Computed values

Formula, Symmetry, Case, Functional, Remark, CBM depth below vacuum [eV]
SnBeSb2, -, "thin (110)-oriented layer, thickness ≈ 11 Å, indices referred to the ordered cell, As substituted for the outermost Sb", optB86b-vdW, -, 4.77
WMoS2Se2, C2/m, "sheet, 1 layer", r²SCAN+D3(BJ), doubtful, 3.66
NaAuSe2, P21/c, "(010) surface, 4.2 Å film", HSE06, -, 3.22
Ce2N2Se, P-3m1, "(11-20) facet, 5.8 Å thick film", TASK, -, 2.59
HgMgTe2, R3m, "(11-20) surface, 6.9 Å film", r²SCAN, -, 3.88
chalcopyrite AlGaAs2, -, "(110) facet, 10.0 Å thick film", HSE06, -, 4.18
Sb2SeTe2, C2/m, "two-dimensional structure, 2-layer stack", LAK, -, 4.15
Ca2RaSb2, P-3m1, "(11-20) facet, 10.3 Å thick film", HISS+SOC, -, 2.39